DFT results

Crystal	Symmetry	Case	Functional	Remark	Isotropic hyperfine coupling constant a_iso for ¹¹⁵In [MHz]	Anisotropic ¹¹⁵In hyperfine interaction constant b (A∥ = a + 2b) [MHz]
bixbyite In2O3	Ia-3, No. 206	complex of an interstitial F atom and an interstitial F atom, charge -1, spin 1/2, about C1 symmetry, nucleus: In with 6 O at 2.11 to 2.24 Å, 4.64 Å from the atom with the most spin	PBEsol on HSE06 geometries	the isotropic part lacks core polarization	-28.2	2.03